{"formula": "CuInI4", "sg": "C2/m", "case": "at 2 GPa", "xc": "r²SCAN+D3(BJ)", "distance from copper to the furthest atom in its first coordination sphere [Å]": 2.835, "volume change [%]": -7.764}
{"formula": "Se1 Ti1", "sg": "P-6m2, hexagonal", "xc": "r2SCAN meta-GGA", "C13 [GPa]": 79.36, "C33 [GPa]": 284.4, "C44 [GPa]": 121.8, "Poisson's ratio from the Hill-averaged bulk and shear moduli": 0.215, "longitudinal acoustic velocity (polycrystalline average) [km/s]": 6.244, "polycrystalline transverse sound velocity [km/s]": 3.763}
{"formula": "Al1 As2 Ga5 Sb4", "sg": "C2, monoclinic", "xc": "r2SCAN meta-GGA", "average distance from the As site to its 4 nearest neighbors [Å]": 2.486}
{"formula": "C12H14Cl2N2O8", "sg": "P-1", "case": "at 3 GPa", "xc": "GW (G₀W₀@r²SCAN)", "calculated direct gap E_g,dir [eV]": 6.104}
{"formula": "As3 Ga4 P5 Sb4", "sg": "Pmm2, orthorhombic", "xc": "PET-OMat-S (machine-learned potential)", "lowest zone-centre optic mode frequency (negative when imaginary) [cm⁻¹]": -31.97}
{"formula": "Sr3N2", "sg": "C2/m", "case": "+1.5% uniaxial strain along [100]", "xc": "GGA-PBEsol", "electron band mass [m0]": 0.23}
{"formula": "N1 O2 Tl1", "sg": "P3_121, trigonal", "case": "biaxially strained by +2.4% in the (0001) plane, cell otherwise fixed", "xc": "HSE06 hybrid DFT", "calculated energy gap [eV]": 3.36}
{"formula": "C1 Mo2 Sn2", "sg": "P6_3/mmc, hexagonal", "xc": "BEEF-vdW", "volume [Å^3/atom]": 17.5}
{"formula": "Ca1 Cl6 Li2 Mg1", "sg": "R3, rhombohedral", "xc": "GGA-PBEsol", "C33 [GPa]": 55.27, "C44 [GPa]": 17.80, "Poisson's ratio from the Hill-averaged bulk and shear moduli": 0.293, "longitudinal acoustic velocity (polycrystalline average) [km/s]": 4.874, "polycrystalline transverse sound velocity [km/s]": 2.638, "Debye temperature from elastic constants [K]": 317.4}
{"formula": "Cu1 Lu1 O2", "sg": "R-3m, rhombohedral", "xc": "SevenNet-l3i5 (machine-learned potential)", "volume [Å^3/atom]": 14.5}
{"formula": "Ga2AlPAs2", "sg": "Imm2", "case": "-3% biaxial strain in the (010) plane", "xc": "DFT-LDA", "volume [Å^3/atom]": 20.7}
{"formula": "C1 I2 Se4", "sg": "Pna2_1, orthorhombic", "xc": "PET-OMat-S+D3(BJ) (machine-learned potential)", "remark": "doubtful: it relaxed to a cell whose proportions differ from the given one's by over 8%; without LO-TO splitting", "highest phonon wavenumber at q = 0 (without LO–TO splitting) [cm⁻¹]": 860}
{"formula": "Fe3IrN", "sg": "Pm-3m", "xc": "r²SCAN-L", "volume [Å^3/atom]": 11.3}
{"formula": "Ca1 In4 La1", "sg": "F-43m, cubic", "xc": "PBEsol+D3(BJ)", "remark": "doubtful: it includes the strain energy of another functional's geometry", "formation energy from the elements [eV/atom]": -0.46}
{"formula": "Co1 Ru7 W2", "sg": "P3m1, trigonal", "case": "under +2.25% shear between [1-100] and [0001]", "xc": "r2SCAN meta-GGA", "net magnetization [μB per atom]": 0.12}
{"formula": "Na2O", "sg": "P63mc", "xc": "DFT-LDA", "remark": "doubtful: it includes the strain energy of another functional's geometry", "E − E(R-3m) [meV atom⁻¹]": 4.67}
{"formula": "Co1 Cu3 Ni1", "sg": "Cm, monoclinic", "xc": "GGA-PBEsol", "density [g/cm³]": 9.355, "average nearest-neighbor distance ⟨d_NN⟩ [Å]": 2.446, "lattice parameter a [Å]": 10.60, "unit cell dimension b [Å]": 3.519, "c-axis length [Å]": 10.27, "conventional unit cell angle β [°]": 121.0}
{"formula": "Ba3 Ge1 S4", "sg": "P4/mmm, tetragonal", "case": "lattice fixed to that of Ba3SnS4", "xc": "r2SCAN meta-GGA", "average nearest-neighbor distance ⟨d_NN⟩ [Å]": 2.991, "average distance from the Ge site to its 6 nearest neighbors [Å]": 3.065}
{"formula": "Ag2 Hf1 Rb2 Te4", "sg": "C2/m, monoclinic", "case": "+2% (001) biaxial strain", "xc": "GGA-PBEsol", "volume [Å^3/atom]": 31.3}
{"formula": "Fe6 Mn1 Ni1", "sg": "Pmm2, orthorhombic", "xc": "GGA-PBEsol", "net magnetization [μB per atom]": 1.93}
{"formula": "Cu1 F6 Rb2 Tl1", "sg": "Fm-3m, cubic", "xc": "AM05", "DOS within ~0.2 eV of E_F [states/eV per atom]": 0.296, "spin polarisation in the vicinity of the Fermi level [%]": -65.08, "largest atomic spin magnetic moment [μB]": 0.298}
{"formula": "Ni6 Pd1 Pt1", "sg": "P-6m2, hexagonal", "case": "antiferromagnetic order between adjacent (0001) planes", "xc": "BLYP", "net magnetization [μB per atom]": 0.02}
{"formula": "S1 Sc1 Se1", "sg": "P-1, triclinic", "xc": "DFT-LDA", "lowest zone-centre optic mode frequency (negative when imaginary) [cm⁻¹]": 97.28}
{"formula": "Mg1 O6 Sn5", "sg": "P4mm, tetragonal", "case": "pressurized to 3 GPa", "xc": "r²SCAN+rVV10", "volume [Å^3/atom]": 15.9}
{"formula": "Cr1 Ga1 Mn2 O6", "sg": "R3, rhombohedral", "xc": "GGA-PBEsol", "net magnetization [μB per atom]": 0.50}
{"formula": "half-Heusler HfIrSb", "sg": "F-43m", "xc": "GGA-PBEsol", "volume [Å^3/atom]": 20.5}
{"formula": "Ba1 In2 O6 Sn1", "sg": "R-3, rhombohedral", "case": "lattice fixed to that of SrIn2SnO6", "xc": "GGA-PBEsol", "electron band mass [m0]": 0.34}
{"formula": "Ni2 Si2 W1", "sg": "I4/mmm, tetragonal", "case": "lattice fixed to that of NbNi2Si2", "xc": "TM", "calculated energy gap [eV]": 0.00}
{"formula": "C8H6CrS4", "sg": "P-1, triclinic", "xc": "HSE06 hybrid DFT", "calculated direct gap E_g,dir [eV]": 2.899}
{"formula": "Hf1 Ir8 Mg3", "sg": "P3m1, trigonal", "xc": "GGA-PBEsol", "DOS within ~0.4 eV of E_F [states/eV per atom]": 0.632}
{"formula": "Cd3HgSeTe3", "sg": "P3m1", "xc": "HSE06 hybrid DFT", "calculated energy gap [eV]": 0.77}
{"formula": "Co2 Pd1 Pt1", "sg": "Pmmm, orthorhombic", "case": "lattice fixed to that of Co2PtCu", "xc": "DFT-LDA", "DOS within ~0.2 eV of E_F [states/eV per atom]": 1.051, "Fermi velocity averaged over the Fermi surface [10⁵ m/s]": 3.477, "spin polarisation in the vicinity of the Fermi level [%]": -53.24, "largest atomic spin magnetic moment [μB]": 1.685, "magnetocrystalline anisotropy per atom (positive favours an easy axis over an easy plane) [meV atom⁻¹]": 0.254, "magnetocrystalline anisotropy energy density (positive for an easy axis) [MJ/m³]": 3.506}